First-principles data

Sn2GeBr6 [#162] by rev-vdW-DF2 → formation energy -0.94 eV atom⁻¹